Compound	System	Method	Remark	Result
low quartz (silica)	Al–Al defect pair (Al_{Si}–Al_{Si}), lowest-energy configuration for each charge state	HSEsol	not checked against measurements	relaxation volume (charge -1, Fermi level at the valence band top) 19.8 Å³; relaxation volume (charge -1, Fermi level at the conduction band bottom) 3.2 Å³
baddeleyite-type hafnium oxide	Li–Y defect pair (Li_{i}–Y_{Hf}), charge +1, spin 1/2, about C1 symmetry, nucleus: Li with 5 O at 1.80 to 2.19 Å and 3 Hf at 2.43 to 2.81 Å, part of the defect, 5.15 Å from the atom with the most spin	PBEsol on HSE06 geometries	a lower, rearranged state exists	isotropic ⁷Li hyperfine coupling a -0.06 MHz; axial ⁷Li hyperfine coupling b (A∥ = a + 2b) 0.14 MHz; quadrupole coupling eQVzz/h of ⁷Li 0.21 MHz; net spin on the atom (in its Voronoi cell) 0.000 electrons
Co monomer on Cu(100) with a quarter of the first-layer atoms replaced by W	-	transition-state theory on PBEsol	not checked against measurements; a lower site may have been missed; the adatom is metastable, as it's lower once it enters or rearranges the surface; the adatom is partly embedded, or the surface buckles under it; the added element's arrangement is assumed; the prefactor is assumed, and may be tenfold off	rate per path of exchange with a surface atom (25 °C) 56 s⁻¹; rate per path of exchange with a surface atom (100 °C) 8600 s⁻¹; rate per path of exchange with a surface atom (250 °C) 2.6e+06 s⁻¹; rate per path of exchange with a surface atom (400 °C) 6.3e+07 s⁻¹
hexagonal lanthanum oxide	Cu-for-La substitution (Cu_{La}), charge 0, atom: O with 1 Cu at 1.90 Å and 5 La at 2.67 to 3.25 Å, 1.9 Å from the defect	HSE06 ΔSCF on r2SCAN geometries	such values missed their lab check	core-level O 1s binding-energy shift (relative to the same site in the perfect crystal) 0.69 eV; core-level O 1s binding-energy shift (relative to the mean over O's sites in the perfect crystal) 0.42 eV
OH adsorbed on F-terminated Si(111), with one F on each top Si atom	coverage 0.87 × 10¹⁴ cm⁻², molecular state	r2SCAN+rVV10	not checked against measurements; an idealized termination; a bond of the surface opens	adsorption energy (negative if bound) -2.58 eV
aluminum nitride	Ti–C defect pair (Ti_{Al}–C_{N}), charge -1, spin 1/2, about Cs symmetry, nucleus: Al with 1 C at 1.89 Å and 3 N at 1.90 to 1.91 Å, 3.14 Å from the atom with the most spin, mean of 2 alike	r2SCAN on HSE06 geometries	the isotropic part lacks core polarization	isotropic ²⁷Al hyperfine coupling a 7.42 MHz; axial ²⁷Al hyperfine coupling b (A∥ = a + 2b) 1.06 MHz
(0001) face of beta-Si3N4 carrying 6.0 NH2 sites and 6.0 NH sites per nm²	band of the antisymmetric N-H stretch of hydrogen-bonded NH2 bonded to Si (one mode per cell) at the reacting site after the step Ru(chd)(CO)3 → Ru(chd)(CO)2* + CO (chd = 1,3-cyclohexadiene), computational cell 1.5 nm² in area	PBEsol	not checked against measurements; the product may have lower forms	infrared intensity (per cell, field normal to the surface) 64 km/mol
elementary step SiCl2I* → SiCl2* + I* at the Co/Si-terminated (110) surface of CoSi2	-	harmonic transition-state theory on rev-vdW-DF2	this method missed its lab check on barriers	log10 of the forward rate constant in s⁻¹ (200 °C) 12.1; log10 of the forward rate constant in s⁻¹ (300 °C) 12.2; log10 of the forward rate constant in s⁻¹ (400 °C) 12.2; log10 of the backward rate constant in s⁻¹ (300 °C, per site at unit coverages) 11.6
amorphous multicomponent oxide with In, Ga and Zn cations in a mole ratio of 2:3:1	Ga atom (bonded to 5 O; 2.50 Å from the defect) at an O vacancy with one H 6.0 Å away (charge -1; as H on metal; the missing O was bonded to 1 In and 2 Ga; the metals nearest to the vacant site are In at 2.0 Å, Zn at 2.3 Å, Ga at 2.5 Å, Ga at 3.0 Å and In at 3.1 Å)	LAK on r2SCAN geometries	such values missed their lab check; a learned potential made the glass; it may ionize in a larger cell; metals trap two of the electrons, and in HSE06 such forms are almost never as stable as charge +1	quadrupole coupling C_Q of ⁷¹Ga 14.8 MHz
perovskite SrTiO3 with 6 Ba for Sr and 6 Zr for Ti in 8 formula units	one quasi-random cell, stress-free, space group Cm, pseudocubic axes a ≤ b ≤ c	PBEsol on r2SCAN+rVV10 geometries	not checked against measurements	mean Born effective charge of Sr along a 2.62 e; mean Born effective charge of Sr along b 2.62 e; mean Born effective charge of Sr along c 2.55 e; mean Born effective charge of Ba along a 2.74 e; mean Born effective charge of Ba along b 2.74 e; mean Born effective charge of Ba along c 2.74 e